Simulation summary

GaAs, V_{As}–Be_{Ga} center, total magnetization 1 μB (charge +1) and 0 μB (charge 0), defect in a metastable atomic configuration at charges +1 and 0; DFT-HSE06 (remark: one charge is never the lowest (negative U); one vibration describes it poorly; such values missed their lab check); effective phonon energy (charge +1, along the +1/0 configuration coordinate) 9 meV; Huang Rhys factor (charge 0, from the geometry of charge +1) 57; effective phonon energy (charge 0, along the +1/0 configuration coordinate) 13 meV; emission width at 0 K (electron capture at charge +1) 0.14 eV